{"formula": "low-density a-InGaZnO4 (ρ = 5.53 g/cm³)", "case": "O atom (bonded to 1 In, 1 Ga and 2 Zn; 3.40 Å from the defect) at interstitial H (charge +1; as a hydroxyl; nearest metals In at 2.6 Å, In at 2.7 Å, Zn at 2.8 Å, Zn at 3.0 Å and In at 3.1 Å)", "xc": "LAK on r2SCAN geometries", "remark": "such values missed their lab check; a learned potential made the glass", "¹⁷O quadrupolar coupling constant C_Q [MHz]": -1.55}